First-principles data

Formula, Symmetry, System, Theory, Remark, Result
amorphous In-Ga-Zn-O (In:Ga:Zn = 1:1:4), -, "Zn atom (bonded to 4 O at 1.93 to 2.00 Å), quenched sample no. 1, free of defects", r2SCAN with semicore states, such values missed their lab check; a learned potential made the glass, quadrupole coupling C_Q of ⁶⁷Zn 14.2 MHz
Cu(hfac)2 adsorbed on Al-terminated θ-CuAl2(001) precovered with 1.1 hfac per nm², -, "1.83 nm² cell, hfac: hexafluoroacetylacetonate", rev-vdW-DF2, "the surface itself rearranges; the layer rearranges into a higher form than its reference, and a lower one may exist", longest O-C bond length within the adsorbate 1.49 Å; longest C-C bond length within the adsorbate 1.54 Å; longest C-F bond length within the adsorbate 1.43 Å
"otherwise clean Si(001)-2×1, with one Sb atom just under the site", -, "reaction H* + H* → H2(g) (recombinative desorption) at the two atoms of one dimer (Si-H and Si-H), 2.36 nm² cell", RPBE//r2SCAN+rVV10, not checked against measurements, "reaction energy (to the separated products) 1.72 eV; reaction energy (to the adsorbed products, before desorption) 1.76 eV; desorption energy of the gaseous product -0.04 eV"
MoP, "P-6m2, No. 187", "ruthenium diffusion via vacancies, on the Mo sublattice, in a pair with one Mo vacancy", PBEsol on r2SCAN geometries, not checked against measurements; a structure wasn't relaxed in its final electronic state; a saddle isn't fully relaxed; activation energies built on it missed their lab check, migration barrier (within the (001) plane) 4.09 eV; upper bound on the migration barrier (in all three dimensions) 5.77 eV; top of the highest hop in which the guest moves (above the lowest guest-vacancy pair) 2.65 eV
"N2 on Si0.5Ge0.5(100) where every dimer has OH on its Si atom and H on its Ge atom, these alternating sides along the row", -, associative (non-dissociative) adsorption at 0.82 nm⁻², RPBE-D3//r2SCAN+rVV10, not checked against measurements; one random arrangement of the alloy, adsorption energy (negative if bound) -0.14 eV
"antipolar orthorhombic (Pbca) Hf0.5Zr0.5O2 with Sc on 6.25% of the cation sites, compensating vacancies on 1.56% of the O sites and uncompensated vacancies on 3.12% of the O sites", -, "stress-free, one quasi-random Hf15Zr15Sc2O61 cell", PBEsol, not checked against measurements, energy relative to the polar Pca21 phase -11.0 meV per formula unit
quartz (SiO2), "P3221, No. 154", "magnesium–boron defect pair (MgSi–BSi), charge 0, spin 1/2, about C1 symmetry, nucleus: Si with 4 O at 1.60 to 1.61 Å, 3.59 Å from the atom with the most spin", PBEsol on HSE06 geometries, the isotropic part lacks core polarization, isotropic ²⁹Si hyperfine coupling a 0.45 MHz; axial ²⁹Si hyperfine coupling b (A∥ = a + 2b) -0.28 MHz
β-Si3N4, P63/m, "Cd on Si's site, in its lowest form at each charge", DD-r2SCAN, the spin is unsure; the supercell may bias an open shell's anisotropy; not checked against measurements, "slope of the formation energy with tensile biaxial strain in the (001) plane (charge 0) -402 meV/%; slope of the formation energy with tensile strain under uniaxial stress along [100] (charge 0, minimum over orientations) -215 meV/%; slope of the formation energy with tensile strain under uniaxial stress along [100] (charge 0, maximum over orientations) -26 meV/%"
cubic InAs, "F-43m, No. 216", "As vacancy, N_defect = 1e20 cm^-3, charge state +3, free-carrier scattering omitted", PBEsol (partly with r2SCAN force constants) + T-matrix and Boltzmann transport, the same calculation in r2SCAN missed its lab check on dopants that give free carriers; the defect's scattering is probably a little low; the host's gap nearly or wholly closes in this functional; a lower structure may have been missed; this charge state may not be the stable one, lattice thermal conductivity at 300 K (free paths limited by boundaries to 20 nm) 2.02 W/(m K); lattice thermal conductivity at 300 K (free paths limited by boundaries to 100 nm) 3.16 W/(m K); lattice thermal conductivity at 300 K (free paths limited by boundaries to 1000 nm) 4.69 W/(m K)
the gas-phase reaction SiCl2(NMe2)2 → SiCl(NMe2)2 + Cl, -, -, a collision-limit estimate on ωB97M-V//PBE0-D3(BJ), not checked against measurements, log10 of an upper bound on the high-pressure rate constant in s⁻¹ (200 °C) -36.3; log10 of an upper bound on the high-pressure rate constant in s⁻¹ (300 °C) -26.9; log10 of an upper bound on the high-pressure rate constant in s⁻¹ (400 °C) -20.3
gaseous NbCl3, -, name: niobium trichloride, binary-encounter-Bethe (BEB) theory on Hartree-Fock orbitals with an ωB97M-V threshold, not checked against measurements; Hartree-Fock's electronic state may differ from DFT's, "electron-impact ionization rate coefficient (Maxwellian electrons, kT = 2 eV) 2.9e-16 m³/s; electron-impact ionization rate coefficient (Maxwellian electrons, kT = 3 eV) 2.5e-15 m³/s; electron-impact ionization rate coefficient (Maxwellian electrons, kT = 5 eV) 1.7e-14 m³/s; electron-impact ionization rate coefficient (Maxwellian electrons, kT = 10 eV) 9.2e-14 m³/s"
wurtzite AlN with In on 8.33% of the cation sites, -, "(0001) film at +1% biaxial strain, one quasi-random Al44In4N48 cell", r2SCAN+rVV10, -, volume per cation site 21.78 Å³; c/a ratio 1.580; mean internal parameter u 0.3840; mean in-plane stress (positive if tensile) 4.4 GPa